{"compound": "SiO₂ film on (11-20)-oriented 4H-SiC", "system": "C atom (bonded to 1 C at 1.53 Å and 3 Si at 1.94 to 1.99 Å; 1.7 Å from the defect's centre; 5.4 Å into the 4H-SiC from the interface) at a Si vacancy (charge +2; 5.3 Å into the 4H-SiC from the interface) in a stack", "method": "HSE", "remark": "one small model of the interface; atoms move off their sites", "ground-state IAO charge of C [e]": -0.74}